Task: estimate the TPSS result for the neutral manganese self-interstitial in cubic MnGa₄ in Im-3m (supercell size: 30 atoms) (remark: doubtful).
Answer: density of states within about 0.4 eV of the Fermi level 0.372 states/eV per atom, spin polarisation near the Fermi level -17.35 %, net spin moment of the cell 1.52 μB and largest spin moment on one atom 1.920 μB

Q: What does LAK give for hexagonal TiCoSi in P-62m?
A: The density of states within about 0.4 eV of the Fermi level is 0.597 states/eV per atom.

Task: estimate the PBEsol result for P substituting for N (next to 3 Hf and 3 Zr) in HfZrTiN3 in P3m1 (16.7% P).
Answer: density of states within about 0.4 eV of the Fermi level 0.349 states/eV per atom

Task: estimate the r2SCAN result for hexagonal Ag₃As in P6₃/mmc.
Answer: density of states within about 0.4 eV of the Fermi level 0.270 states/eV per atom

Task: estimate the PBE+D3(BJ) result for a neutral Se-on-Mo antisite (next to 6 S) in Sn2Mo2S7Se in Pm (24-atom cell).
Answer: density of states within about 0.4 eV of the Fermi level 0.318 states/eV per atom

Q: What does PBE give for a neutral gold-on-indium antisite in rhombohedral AuInSe₂ in R3m (supercell size: 28 atoms)?
A: The density of states within about 0.4 eV of the Fermi level is 0.206 states/eV per atom.

Task: estimate the WC result for carbon incorporated on the nitrogen sublattice in hexagonal HfZrN₂ in P-6m2 (25% C-doped).
Answer: density of states within about 0.4 eV of the Fermi level 0.262 states/eV per atom

Q: What does r2SCAN give for a neutral nitrogen interstitial defect in tetragonal W₂B in I4/mcm (-2% biaxial strain in the (001) plane, 24-atom supercell)?
A: The density of states within about 0.4 eV of the Fermi level is 0.481 states/eV per atom.

Q: What does r2SCAN give for cubic TiW in Pm-3m?
A: The density of states within about 0.4 eV of the Fermi level is 1.437 states/eV per atom.

Task: estimate the LDA result for tetragonal TiMoCoAl₅ in P4/mmm.
Answer: density of states within about 0.4 eV of the Fermi level 0.749 states/eV per atom

Q: What does PBE give for zinc incorporated on the magnesium sublattice in rhombohedral MgAg in R-3m (6.25% Zn-doped)?
A: The density of states within about 0.4 eV of the Fermi level is 0.310 states/eV per atom.

Task: estimate the PBE+D3(BJ) result for arsenic incorporated on the tellurium sublattice in hexagonal TaTe₂ in P6₃/mmc (1/16 substitution) (remark: doubtful: the cells may differ in a second way, such as a distortion that only some of them made, so their differences needn't come from the stated change).
Answer: density of states within about 0.4 eV of the Fermi level 0.637 states/eV per atom

Q: What does rVV10 give for hexagonal SnSSe in P-6m2 (remark: doubtful)?
A: The density of states within about 0.4 eV of the Fermi level is 0.458 states/eV per atom.

Task: estimate the r2SCAN result for aluminum incorporated on the zinc sublattice (site 1 of 2) in rhombohedral CuZn₂GaSe₄ in R3m (doped with 25% aluminum, biaxially strained by +1% in the ordered crystal's own (0001) plane).
Answer: density of states within about 0.4 eV of the Fermi level 0.302 states/eV per atom

Task: estimate the PBEsol result for Ga substituting for Si (site 3 of 4) in HfTiSi4 in Amm2 (25% Ga).
Answer: density of states within about 0.4 eV of the Fermi level 0.292 states/eV per atom

Task: estimate the PBEsol result for cobalt incorporated on the nickel sublattice (site 1 of 5) in orthorhombic Fe₃PtNi₈ in Pmmm (3.12% Co-doped).
Answer: density of states within about 0.4 eV of the Fermi level 0.865 states/eV per atom, spin polarisation near the Fermi level -53.47 %, net spin moment of the cell 57.47 μB and largest spin moment on one atom 2.892 μB

Q: What does LDA give for tin incorporated on the thallium sublattice in B2 MgTl in Pm-3m (6.25% Sn-doped)?
A: The density of states within about 0.4 eV of the Fermi level is 0.377 states/eV per atom.

Task: estimate the LDA result for antimony incorporated on the germanium sublattice in tetragonal WGeSi in I4mm (20% Sb-doped).
Answer: density of states within about 0.4 eV of the Fermi level 0.226 states/eV per atom

Task: estimate the PW91 result for iron incorporated on the ruthenium sublattice in tetragonal Ru₂ZnSi in P4/mmm (25% Fe-doped).
Answer: density of states within about 0.4 eV of the Fermi level 0.762 states/eV per atom, spin polarisation near the Fermi level -40.44 %, net spin moment of the cell 1.764 μB and largest spin moment on one atom 1.384 μB

Q: What does PBE give for trigonal Ge₂SbGaTe₅ in P3m1?
A: The density of states within about 0.4 eV of the Fermi level is 0.337 states/eV per atom.

Q: What does PBE give for monoclinic In₆Al in C2/m?
A: The density of states within about 0.4 eV of the Fermi level is 0.448 states/eV per atom.

Q: What does r2SCAN give for O substituting for C in WC in Immm (under -1.5% of biaxial strain in the (110) plane, 1 in 16)?
A: The density of states within about 0.4 eV of the Fermi level is 0.487 states/eV per atom.

Task: estimate the PBEsol result for tetragonal AgCu in P4/nmm.
Answer: density of states within about 0.4 eV of the Fermi level 0.280 states/eV per atom

Task: estimate the PBE result for orthorhombic Sc₃CdAg₂Sn₃ in Amm2 (remark: doubtful).
Answer: density of states within about 0.4 eV of the Fermi level 0.475 states/eV per atom